Task: estimate the r²SCAN result for TaMnP [Pnma, No. 62].
Answer: heat of formation -0.78 eV/atom

Q: What does r²SCAN give for PbHfF7 [P1, No. 1]?
A: The heat of formation is -3.23 eV/atom.

Q: What does r2SCAN+rVV10 give for KNaPbCl6 [P2_1, No. 4]?
A: The heat of formation is -1.52 eV/atom.

Task: estimate the r2SCAN+U result for Sr2MnTeO6 [P21/c].
Answer: heat of formation -2.42 eV/atom

Q: What does r2SCAN+rVV10 give for AgAuS [Fddd, No. 70]?
A: The heat of formation is -0.08 eV/atom.

Q: What does r²SCAN give for CaAl2O4 [P2_1/m, No. 11]?
A: The heat of formation is -3.33 eV/atom.
Measurements on CaAl2O4 (P21/c) find a formation enthalpy of -2326.3 kJ/mol (298.15 K).

Q: What does r²SCAN give for NpRh2Al [I4/mmm, No. 139]?
A: The heat of formation is -0.74 eV/atom.

Q: What does r²SCAN give for Ti3Mn8Al5 [I4/mmm, No. 139]?
A: The heat of formation is -0.32 eV/atom.